Simulation summary

r2SCAN+U run on K₂CrF₄ [No. 139] finished: calculated least direct gap = 1.77 eV
hybrid DFT (HSE06) run on ZnRhF₇ [No. 74] finished: calculated least direct gap = 2.14 eV
hybrid DFT (HSE06) run on LaCdSbO [No. 129] finished: calculated least direct gap = 1.43 eV
hybrid DFT (HSE06) run on Hg₂CdTe₃ [No. 36] finished: calculated least direct gap = 0.52 eV